First-principles data

crystal	case	method	remark	result
gas-phase dissociation WO2(NEtMe)2⁺ → WO(NEtMe)2 + O⁺	-	ωB97M-V//ωB97X-D3(BJ)	not checked against measurements	energy of dissociation at 0 K 12.77 eV
gas-phase dissociative ionization e⁻ + MoO2Cl2(py) → MoOCl2(py) + O⁺ + 2 e⁻	py: pyridine	r2SCAN-D4//ωB97X-D3(BJ)	not checked against measurements; a ground state's spin is unsure	thermochemical reaction threshold ΔE(0 K) 19.55 eV